First-principles data

According to RPBE on r²SCAN geometries, Zn substituting for Cu in amorphous Cu₅₀Zr₅₀ (sample mean, one value per site) (remark: the same calculation in r2SCAN missed its lab check; a learned potential made the glass; some hops end in hardly any well; only 1 site gave a value; sites were chosen for an easy hop of the host's atom) has a ΔQ relative to Cu self-diffusion (ΔEm − Eb, vacancy mechanism, Eb > 0 for attraction) of -0.24 eV.
According to PBEsol at r²SCAN's lattice, a Si atom occupying a Ga lattice site (SiGa) in CuAu-type In₀.₅Ga₀.₅As (In/Ga alternating (001) planes as a model of a mostly random alloy, q = +1, D2d site symmetry) has a mean Si–As distance over 4 neighbors of the defect Si atom in a 64-site cell with one k-point of 2.418 Å.
According to r²SCAN ΔSCF, N on P's site next to a vacancy of In in zinc-blende InP [F-43m] (charge -3, atom: In with 1 N at 2.12 Å and 3 P at 2.61 to 2.62 Å, 2.1 Å from the defect) (remark: such values missed their lab check, which had only other elements; one k-point can split like atoms by about 0.3 eV) has an In 3d XPS chemical shift relative to the defect-free host of -0.87 eV, an initial-state contribution to the In 3d core-level shift relative to the perfect crystal of -0.97 eV and a ΔEB(In 3d) due to final-state effects (vs. the pristine host) of 0.10 eV.
According to rev-vdW-DF2, adsorbed CF on Ir(100) (remark: this method missed its lab check) has a formation energy relative to CH₄(g), HF(g) and H₂(g) of 0.90 eV.
According to LAK with a full core hole on r²SCAN geometries, an O atom (of a hydroxyl; neighbours Ga at 1.95 Å (which has 5 O), Ga at 2.03 Å (6 O), In at 2.32 Å (5 O); H at 0.994 Å; 0.99 Å from the defect) at interstitial H (charge +1; as a hydroxyl; nearest metals Ga at 2.5 Å, Ga at 2.6 Å, Ga at 2.6 Å, In at 2.8 Å and In at 2.9 Å) in amorphous ternary oxide containing indium and gallium in a mole ratio of 2 to 1 (remark: such values missed their lab check; a learned potential made the glass) has a change in oxygen K-edge X-ray absorption onset energy from that of the same atom without the defect of 2.01 eV and an E_centroid(with defect) − E_centroid(without defect) for the same atom's O K-edge absorption of 1.27 eV.
According to optB86b-vdW on r²SCAN geometries, a Re atom occupying a Rh lattice site (ReRh) in intermetallic RhAl [Pm3̄m, no. 221] (Δμi ≤ 0 and vacancy E_f ≥ 0 as the only bounds on the rich limits, no limits from other compounds) (remark: not checked against measurements) has a solution energy of Re under Rh-rich conditions, relative to bulk Re of 1.59 eV and a solution energy of Re under Al-rich conditions, relative to bulk Re of -0.14 eV.
At the optB88-vdW//rev-vdW-DF2 level, HCOOH(a) → HCOO(a) + H(a) on the Mo(321) surface with a preadsorbed fluorine density of 10.8 atoms/nm² (A = 1.11 nm²) (remark: the same calculation in rev-vdW-DF2 missed its lab check on clean surfaces' barriers) shows a reaction barrier measured from the adsorbed reactant of 0.76 eV, an activation energy of the reverse reaction from the separately adsorbed products of 1.28 eV and a transition-state destabilization relative to the clean surface, both energies referenced to the gas (positive = less stable) of 1.11 eV.
At the r²SCAN on HSE06 geometries level, the vacancy-F pair (VO–FO) in rutile GeO₂ (charge 0, spin 1/2, about C2v symmetry, nucleus: F with 1 Ge at 1.82 Å, part of the defect, 2.18 Å from the atom with the most spin) shows a Voronoi spin population of the atom of 0.030 electrons.
According to HSE06 on r²SCAN geometries, a Zn atom (bonded to 4 O; 3.60 Å from the defect) at an O vacancy with one H 3.9 Å away (charge -1; as H on metal; the missing O was bonded to 1 Ga and 3 Zn; the metals nearest to the vacant site are Zn at 1.5 Å, Zn at 1.6 Å, Zn at 1.8 Å, Zn at 2.0 Å and Zn at 3.3 Å) in amorphous ternary oxide containing gallium and zinc in a mole ratio of 1 to 2 (remark: such values missed their lab check; a learned potential made the glass; metals trap two of the electrons, and in HSE06 such forms are almost never as stable as charge +1) has a C_Q (e²qQ/h) of ⁶⁷Zn of -22.9 MHz.
According to LAK on r²SCAN geometries, an O atom (bonded to 4 Zn; 3.11 Å from the defect) at interstitial H (charge -1; as a hydroxyl; nearest metals Zn at 2.4 Å, Zn at 2.4 Å, Zn at 2.5 Å, Ga at 2.6 Å and Zn at 2.8 Å) in amorphous ternary oxide containing gallium and zinc in a mole ratio of 1 to 5 (remark: such values missed their lab check; a learned potential made the glass; metals trap two of the electrons, and in HSE06 such forms are almost never as stable as charge +1) has a C_Q (e²qQ/h) of ¹⁷O of 2.56 MHz.
At the HSE06 ΔSCF on r²SCAN+rVV10 geometries level, an O atom (bonded to C, and to Zr of the surface) of intact adsorbed butanal on OH-terminated m-ZrO₂(1̄11) (4.5 bridging OH nm⁻²) (surface coverage 0.75 nm⁻²) (remark: not checked against measurements; a bond of the surface opens) shows a core-level O 1s binding-energy shift (relative to O bonded to C in gaseous butanal) of -2.85 eV.
According to r2SCAN meta-GGA, Cr at the symmetric [11̄00] tilt grain boundary with (112̄3) boundary plane in hcp Ru (1 solute atom per 0.83 nm²) (remark: not checked against measurements; the host has moments that may be an artifact) has a ΔE_seg,FS from substitutional bulk Ru, minimum-energy site on either fracture surface, negative if bound of -0.67 eV.
According to r2SCAN meta-GGA, an O atom (bonded to 1 Ga and 3 Zn; 3.39 Å from the defect) at an O vacancy holding one H (charge +1; as H on metal; the missing O was bonded to 4 Zn; nearest metals Zn at 2.0 Å, Zn at 2.0 Å, Zn at 2.9 Å, Zn at 2.9 Å and Zn at 3.3 Å) in amorphous In-Ga-Zn oxide (In:Ga:Zn = 1:3:6) (remark: such values missed their lab check; a learned potential made the glass) has a C_Q (e²qQ/h) of ¹⁷O of 3.11 MHz and an EFG asymmetry parameter η of 0.42.
According to r²SCAN ΔSCF, a Ga atom (neighbours O at 1.88, 1.89 and 1.93 Å; H at 1.53 Å; nearest metal Ga at 2.87 Å; 1.53 Å from the defect) at an O vacancy holding one H (charge -1; as H on metal; the missing O was bonded to 3 Ga; nearest metals Ga at 1.7 Å, Ga at 1.7 Å, Ga at 1.7 Å, Ga at 3.5 Å and Ga at 3.7 Å) in amorphous In-Ga-Zn oxide (In:Ga:Zn = 1:4:1) (remark: not checked against measurements; a learned potential made the glass; metals trap two of the electrons, and in HSE06 such forms are almost never as stable as charge +1; without the cell's charged background, about 0.2 eV higher per unit of positive charge) has a ΔEB(Ga 2p) with respect to the pristine-film Ga average of -0.67 eV.
According to r²SCAN on rescaled PBEsol geometries, a free-standing (0001) slab, 1.19 nm thick, of Co [P6₃/mmc, no. 194] (6 atomic layers thick, top surface covered by an ordered oxygen overlayer at 9.6 atoms nm⁻²) (remark: this method missed its lab check on elements' work functions) has a mean work function φ (upper and lower surfaces) of 5.53 eV.
At the HSE06 hybrid DFT level, a regular Zn atom (as a self-trapping site) near the interface of amorphous Al2O3 on amorphous InGaZn4O7 (d = 0.4 Å from interface 2 into a-InGaZn₄O₇, local coordination 4 × O) (remark: one site in one model) shows a net magnetic moment (spin only) in charge state 0 of 0.00 μB.
According to transition-state theory on RPBE with PBEsol's prefactor, Cu/Pd(111) (single adatom, B step, triangular microfacet) (remark: the same calculation in r2SCAN+rVV10 missed its lab check on barriers; the slab's magnetism may be an artefact; only a scale, as the barrier is under 3 kT) has a single-path rate of terrace migration by hopping at 250 °C of 2.3e+11 s⁻¹ and a single-path rate of terrace migration by hopping at 400 °C of 3.8e+11 s⁻¹.
At the r2SCAN meta-GGA level, a Zn atom (bonded to 4 O; 3.10 Å from the defect) at two interstitial H from a split H2 (charge 0; as one H on metal and a hydroxyl; the metals nearest to either H are Zn at 1.6 Å, Zn at 1.7 Å, In at 2.6 Å, Zn at 2.6 Å and In at 2.6 Å) in amorphous In-Zn oxide (In:Zn = 2:1) (remark: such values missed their lab check; a learned potential made the glass; the sign means little, as η is near 1) shows a C_Q (e²qQ/h) of ⁶⁷Zn of -10.4 MHz and an EFG asymmetry parameter η of 0.92.
According to rev-vdW-DF2, the reaction Co(iPr-amd)2* → Co(CH3CH(CH2)NC(CH3)NCH(CH3)CH3)(iPr-amd)* + H* on Co/Si-terminated CoSi(100) precovered with 14.1 Si per nm² (1.56 nm² cell, iPr-amd: N,N'-diisopropylacetamidinate) (remark: the surface itself rearranges; DFT didn't follow the whole path) has a TS C···H distance (bond cleavage) of 1.43 Å, a modulus of the imaginary harmonic frequency of the transition structure on a rigid slab of 1423 cm^-1, a Bader charge on the adsorbate in the transition state (net) of -0.45 e and a ZPE(TS) − ZPE(reactant state) of -0.21 eV.
According to r2SCAN meta-GGA, an O vacancy near the interface of amorphous SiO2 on β-Ga2O3(-201) (2.9 Å into the β-Ga2O3 from interface 1, at a site bonded to 4 Ga) (remark: one site in one model; not converged with the cell's size; the same calculation in HSE06 missed its lab check) has a (+2/0) defect level above EV of β-Ga₂O₃ of 2.08 eV and a (0/-2) defect level above EV of β-Ga₂O₃ of 2.87 eV.
According to r²SCAN molecular dynamics, the recoil ejection of H2O from the surface of (101) surface of α-cristobalite SiO₂ bearing 4.9 single silanols per nm², with 1.2 HF per nm² added (E_recoil = 0.8522 eV applied to H₂O as a whole along the outward surface normal, no covalent bond to the surface, H 0.12 Å below the topmost atom, 1.63 nm² surface cell, 0 K, one trajectory) (remark: may be off, as the trajectory didn't conserve energy well) has a F_restoring on H₂O at t = 17.8 fs of 0.39 eV/Å, a F_restoring on H₂O at t = 37.3 fs of 0.38 eV/Å, a F_restoring on H₂O at t = 59.8 fs of 0.31 eV/Å and a F_restoring on H₂O at t = 88.3 fs of 0.14 eV/Å.
According to r²SCAN with a full core hole, an O atom (neighbours In at 2.07 Å (which has 6 O), In at 2.16 Å (6 O), In at 2.23 Å (6 O), In at 2.41 Å (6 O)) in amorphous In-Ga-Zn oxide (In:Ga:Zn = 4:1:1) (defect-free, quenched sample 7, 1 eV broadening, energy scale calibrated to ZnO's measured peak) (remark: not checked against measurements; a learned potential made the glass) has a σ_peak (O K-edge absorption, 1st of 4 peaks) of 0.92 Mb, a σ_peak (O K-edge, 2nd of 4 peaks) of 0.52 Mb, a σ_peak (O K-edge XAS, peak 3 of 4) of 0.84 Mb and an O K-edge absorption cross section at the 4th of 4 peaks of 0.86 Mb.
According to r²SCAN ΔSCF on r²SCAN+rVV10 geometries, an Al atom (bonded to 3 Cl, and to O of the surface) of intact adsorbed AlCl3 on OH-terminated m-HfO₂(001) (7.6 bridging OH nm⁻²) (surface coverage 0.95 nm⁻²) (remark: not checked against measurements; at best metastable, as a reacted form is lower) has an Al 2p3/2 binding energy shift relative to Al bonded to 3 Cl in gas-phase AlCl₃ of -2.69 eV, an initial-state contribution to the aluminum 2p3/2 chemical shift from aluminum with 3 bonded chlorine neighbours in AlCl₃ vapour of -1.45 eV and a final-state component ΔE_final of the Al 2p3/2 shift from Al bonded to 3 Cl in AlCl₃ gas of -1.24 eV.
At the RPBE//rev-vdW-DF2 level, SiClF₃* ⟶ SiF₃* + Cl* on the Si-terminated ZrSi₂(021) surface (c < a < b) (remark: not checked against measurements) shows an energy change of the surface reaction, each species adsorbed on its own of -0.99 eV.